First-principles data

Within HSE, Ir substituting for Cu in delafossite CuAlO2 (R-3m) (1 in 16) is found to have a calculated widest gap in the density of states around E_F of 1.717 eV, a total spin magnetic moment of the cell of 2 μB and a max. atomic spin moment m_s of 1.560 μB.